When a Si DB backed by three Si atoms near the Si(001)/HfSiO4 interface (0.6 Å into the Si from interface 1, the upper (001) face of Si against HfSiO4, total charge +1, reaction: Si-H + H on an anion → bare Si + H2) is calculated with r2SCAN + harmonic transition-state theory (remark: one path at one site in one model; the H2 is bound to the site; only H's modes are counted, with one too many at the saddle; no tunnelling; the same calculation in HSE06 missed its lab check), the hydrogen-to-deuterium isotope effect on the backward reaction rate at 125 °C is 1.3 and the hydrogen-to-deuterium isotope effect on the backward reaction rate at 400 °C is 1.2. When Ge on Si's site next to interstitial Na in α-quartz SiO2 (P3221) (charge 0, spin 1/2, about C1 symmetry) is calculated with hybrid DFT (HSE06) (remark: this charge is never the stable one), the net unpaired spin on all germanium atoms combined is 0.51 electrons, the net unpaired spin on all sodium atoms combined is 0.00 electrons, the net unpaired spin on all oxygen atoms combined is 0.48 electrons and the net unpaired spin on all silicon atoms combined is 0.01 electrons. We ran HSE06 ΔSCF on r2SCAN+rVV10 geometries on an F atom (bonded to Si, and to Hf of the surface) of intact adsorbed SiF2 on (-111)-oriented monoclinic HfO2 after surface hydroxylation (2.3 × 10¹⁴ terminal and 2.3 × 10¹⁴ bridging OH groups/cm²) (coverage = 0.76/nm2) (remark: not checked against measurements) and found that its F 1s binding energy minus that of F bonded to Si in gaseous SiF2 is -1.92 eV. We ran RPBE//rev-vdW-DF2 on the elementary step CH2CH2NCH2* + * → C2H4* + CH2N* on Al-terminated Ni2Al3(10-11) and found that its ETS − EIS, with the adsorbed reactant as initial state is 0.92 eV. When Mn at the coincidence interface of Mo(110) with TiN(001) (substituting on the most open Mo site, one solute atom per 0.84 nm², matched at 12:10 surface cells, rotated by 26.2°, TiN strained by -1.9% and -4.1%) is calculated with DFT (r2SCAN) (remark: not checked against measurements; an idealized interface, with no sites tried inside the TiN), the impurity segregation energy with respect to the substitutional position in bulk Mo (negative = attractive) is -0.28 eV. We ran rev-vdW-DF2 on the surface dissociation step AlH3Cl* + * → AlH3* + Cl* on Al/Ru-terminated RuAl(110) (remark: this method missed its lab check; the saddle is mainly another motion than the bond's breaking) and found that its ETS − EIS, with the adsorbed reactant as initial state is 0.15 eV. When HI* → H* + I* on CH3-precovered Ru(0001) (6.9 CH3/nm²) (A = 1.02 nm²) is calculated with rev-vdW-DF2 (remark: this method missed its lab check on clean surfaces' barriers; the saddle has no imaginary mode on a rigid slab; the saddle is mainly another motion than the bond's breaking), the ETS − EIS, with the adsorbed reactant as initial state is 0.24 eV and the Ea,rev (from separately adsorbed products) is 2.36 eV. When a single Bi adatom at a close-packed step of Mo(110) is calculated with RPBE (remark: the same calculation in r2SCAN+rVV10 missed its lab check on barriers), the energy barrier for adatom hops across the upper terrace is 0.469 eV, the hopping activation energy along the base of the step is 0.369 eV, the step-edge crossing barrier for a downward hop, referenced to the adatom at the upper edge is 0.696 eV, the Ehrlich-Schwoebel (ES) barrier, hopping mechanism, as descent saddle minus terrace saddle is 0.461 eV, the downhill exchange barrier at the step, from the upper edge is 0.985 eV and the step-edge (Ehrlich–Schwoebel) barrier for interlayer exchange, descent saddle minus terrace saddle is 0.749 eV. When the recoil ejection of SiBr from the surface of initially clean asymmetric-dimer Si(100)-p(2×2) with HBr added to a coverage of 3.4 × 10¹⁴ cm⁻² (SiBr with 3 Si-Si bonds to the surface given a translational kick straight out along the normal, its Si starting 2.07 Å under the highest atom, in a 1.18 nm² cell at 0 K) is calculated with DFT (r2SCAN) (remark: this method missed its lab check on differences between elements' cohesive energies), the rigid separation energy of neutral SiBr from the surface (no atoms relaxed) is 6.40 eV. When a Zn atom (with a share of the trapped electrons; neighbours O at 1.91, 1.97 and 2.06 Å; nearest metal Ga at 2.52 Å; 2.91 Å from the defect) at interstitial H (charge -1; as a hydroxyl; nearest metals Ga at 2.4 Å, In at 2.8 Å, Zn at 2.9 Å, Zn at 3.0 Å and Ga at 3.6 Å) in amorphous 3:2:1 indium-gallium-zinc oxide is calculated with r2SCAN ΔSCF (remark: not checked against measurements; a learned potential made the glass; it may ionize in a larger cell; metals trap two of the electrons, and in HSE06 such forms are almost never as stable as charge +1; includes a lasting rearrangement of the glass; without the cell's charged background, about 0.2 eV higher per unit of positive charge), the Zn 2p core-level binding energy shift relative to the Zn average in the defect-free film is -0.31 eV. When polar orthorhombic (Pca21) Hf0.5Zr0.5O2 with N on 3.12% of the anion sites and F on 3.12% of the anion sites (fully relaxed at zero stress, one Hf16Zr16O60N2F2 special quasirandom structure, uniform switching path that exchanges the polar and spacer layers) is calculated with DFT-PBEsol (remark: the same calculation in r2SCAN+rVV10 missed its lab check; real films switch at far lower fields), the intrinsic switching field from the maximum slope of the energy path, forward is 14.7 MV/cm and the backward-switching intrinsic Ec, from the steepest gradient of the energy–polarization path is 7.3 MV/cm. We ran DFT (r2SCAN) on a Zn atom (bonded to 4 O; 3.29 Å from the defect) at interstitial H (charge -1; as a hydroxyl; nearest metals Zn at 2.4 Å, Ga at 2.5 Å, Ga at 2.5 Å, Ga at 2.6 Å and Zn at 3.3 Å) in amorphous In-Ga-Zn oxide (In:Ga:Zn = 2:1:3) (remark: not checked against measurements; a learned potential made the glass; metals trap two of the electrons, and in HSE06 such forms are almost never as stable as charge +1; includes a lasting rearrangement of the glass; without the cell's charged background, about 0.2 eV higher per unit of positive charge; with the core hole its sign may differ) and found that its initial-state Zn 1s core-level shift (CLS) from the mean Zn binding energy in the defect-free film is 0.51 eV and its defect-induced initial-state shift in the Zn 1s binding energy of the same atom is 0.32 eV.